orthorhombic Ti6VSb (Amm2, No. 38), Mössbauer signal from 121Sb nuclei | r²SCAN | Sb isomer shift relative to InSb: 2.56 mm/s | Sb quadrupole interaction eQV_zz: -1.39 mm/s | electric field gradient V_zz at Sb: 3.16 ×10²¹ V/m² | asymmetry parameter of the electric field gradient at Sb: 0.69
tetragonal CeScSb (I4/mmm, No. 139), Mössbauer signal from 121Sb nuclei | r²SCAN+rVV10 | Sb isomer shift relative to InSb: 1.73 mm/s | Sb quadrupole interaction eQV_zz: -0.40 mm/s | electric field gradient V_zz at Sb: 0.92 ×10²¹ V/m² | asymmetry parameter of the electric field gradient at Sb: 0.00
tetragonal Sr2Au4Ga3Sb (P-4m2, No. 115), Mössbauer signal from 121Sb nuclei | r²SCAN | Sb isomer shift relative to InSb: -0.69 mm/s | Sb quadrupole interaction eQV_zz: 4.20 mm/s | electric field gradient V_zz at Sb: -9.58 ×10²¹ V/m² | asymmetry parameter of the electric field gradient at Sb: 0.00
triclinic Au5Ga2Sb2 (P-1, No. 2), Mössbauer signal from 121Sb nuclei | r²SCAN | Sb isomer shift relative to InSb: -2.43 mm/s | Sb quadrupole interaction eQV_zz: 3.55 mm/s | electric field gradient V_zz at Sb: -8.10 ×10²¹ V/m² | asymmetry parameter of the electric field gradient at Sb: 0.57
Hf5Ga2Sb (I4/mcm), 121Sb Mössbauer spectrum | r²SCAN | Sb isomer shift relative to InSb: 2.63 mm/s | Sb quadrupole interaction eQV_zz: -1.49 mm/s | electric field gradient V_zz at Sb: 3.40 ×10²¹ V/m² | asymmetry parameter of the electric field gradient at Sb: 0.00
NaAg2SbCl6 (R3), 121Sb Mössbauer spectrum | r²SCAN+rVV10 | Sb isomer shift relative to InSb: -10.59 mm/s | Sb quadrupole interaction eQV_zz: 0.32 mm/s | electric field gradient V_zz at Sb: -0.73 ×10²¹ V/m² | asymmetry parameter of the electric field gradient at Sb: 0.00
monoclinic Ba6SbI3Br2 (C2/m, No. 12), Mössbauer signal from 121Sb nuclei | r²SCAN+rVV10 | Sb isomer shift relative to InSb: 1.05 mm/s | Sb quadrupole interaction eQV_zz: 0.14 mm/s | electric field gradient V_zz at Sb: -0.31 ×10²¹ V/m² | asymmetry parameter of the electric field gradient at Sb: 0.28
CuSbTeO6 (P-31c), 121Sb Mössbauer spectrum | r²SCAN | Sb isomer shift relative to InSb: 6.95 mm/s | Sb quadrupole interaction eQV_zz: -3.01 mm/s | electric field gradient V_zz at Sb: 6.86 ×10²¹ V/m² | asymmetry parameter of the electric field gradient at Sb: 0.00
monoclinic Ca2MnSbO6 (P2_1/m, No. 11), Mössbauer signal from 121Sb nuclei | r²SCAN | Sb isomer shift relative to InSb: 8.03 mm/s | Sb quadrupole interaction eQV_zz: 5.27 mm/s | electric field gradient V_zz at Sb: -12.0 ×10²¹ V/m² | asymmetry parameter of the electric field gradient at Sb: 0.82
hexagonal Zr6CrSb2 (P-62m, No. 189), Mössbauer signal from 121Sb nuclei | r²SCAN | Sb isomer shift relative to InSb: 2.12 mm/s | Sb quadrupole interaction eQV_zz: -0.90 mm/s | electric field gradient V_zz at Sb: 2.06 ×10²¹ V/m² | asymmetry parameter of the electric field gradient at Sb: 0.08
CaTiSb(PO4)3 (R3c), 121Sb Mössbauer spectrum | r²SCAN | Sb isomer shift relative to InSb: -5.78 mm/s | Sb quadrupole interaction eQV_zz: 17.59 mm/s | electric field gradient V_zz at Sb: -40.1 ×10²¹ V/m² | asymmetry parameter of the electric field gradient at Sb: 0.00
monoclinic SrPt2GeSb (P2_1/m, No. 11), Mössbauer signal from 121Sb nuclei | r²SCAN | Sb isomer shift relative to InSb: 1.31 mm/s | Sb quadrupole interaction eQV_zz: -2.62 mm/s | electric field gradient V_zz at Sb: 5.99 ×10²¹ V/m² | asymmetry parameter of the electric field gradient at Sb: 0.30